Within rev-vdW-DF2//r2SCAN+rVV10, bis(tert-butylimido)bis(dimethylamido)molybdenum adsorbed on amorphous Al2O3 with 7.2 OH/nm² (cell footprint 2.22 nm²) (remark: not checked against measurements; includes a surface proton's move; one patch of a glass that a learned potential made; the slab has a lower form) is found to have a molecular adsorption energy (negative if bound) of -1.32 eV. Methoxo(methyl)bis(methylcyclopentadienyl)hafnium adsorbed on a-SiO2 substrate with 4.1 Si-CH3 sites per square nanometre (cell footprint 1.45 nm²) was studied in ωB97M-V//r2SCAN+rVV10 (remark: not checked against measurements; one patch of a glass that a learned potential made; the slab may have a lower form), where its molecular adsorption energy (negative if bound) equals -0.83 eV. Within HSE06-D3(BJ)//r2SCAN+rVV10, MoCl5 adsorbed on a full inhibitor layer of acetylacetone (enol) (bound by Hacac + NH2* → C5H7O2* + NH3; 3.4 per nm²), less one molecule per cell, on amorphous Si3N4, surface groups: 4.3 NH2/nm² + 4.3 NH/nm² (cell footprint 1.16 nm²) (remark: not checked against measurements; one patch of a glass that a learned potential made; the slab has a lower form) is found to have a molecular adsorption energy (negative if bound) of -1.41 eV. Mo(CO)6 adsorbed on a full inhibitor layer of 2,2,6,6-tetramethyl-3,5-heptanedione (enol) (bound by Hthd → C11H19O2* + ½ H2; 1.3 per nm²), less one molecule per cell, on bare W(110) surface (cell footprint 1.48 nm²) was studied in r2SCAN+rVV10 (remark: not checked against measurements; the adsorbed molecule has taken so much charge that it has all but reacted), where its molecular adsorption energy (negative if bound) equals -5.75 eV. Within optB88-vdW//r2SCAN+rVV10, HfI4 adsorbed on a full inhibitor layer of butylphosphonic acid (bound by BuPO3H2 + OH* → PC4H10O3* + H2O; 3.3 per nm²), less one molecule per cell, on amorphous HfO2 with 6.7 OH per nm² (1.19 nm² cell) (remark: not checked against measurements; one patch of a glass that a learned potential made) is found to have a molecular adsorption energy (negative if bound) of -1.55 eV. SiH3(NSi2H6) adsorbed on bare TiN(100) (1.16 nm² cell) was studied in RPBE//r2SCAN+rVV10 (remark: not checked against measurements), where its molecular adsorption energy (negative if bound) equals 0.19 eV. Tricarbonyl(trimethylenemethane)ruthenium adsorbed on a full inhibitor layer of butanal (bound by butanal → C4H7O* + ½ H2; 3.8 per nm²), less one molecule per cell, on bare Ru(0001) surface (cell footprint 1.57 nm²) was studied in optB88-vdW//r2SCAN+rVV10 (remark: not checked against measurements), where its molecular adsorption energy (negative if bound) equals -0.63 eV. Within r2SCAN+rVV10, ethanethiol adsorbed on bare Cu(111) (0.88 nm² cell) is found to have a molecular adsorption energy (negative if bound) of -0.93 eV.